According to Golden-rule ionisation rates on PBE orbitals with energies corrected to HSE06, a 10-µm-thick 3C-SiC drift layer with a doping concentration of 1 × 10¹⁶ cm⁻³ has an impact ionisation threshold for holes of 3.60 eV.

At the Golden-rule ionisation rates on PBE orbitals with energies corrected to HSE06 level, a 10 µm thick 3C-C layer with a doping concentration of 7 × 10¹⁵ cm⁻³ shows an impact ionisation threshold for holes of 7.74 eV.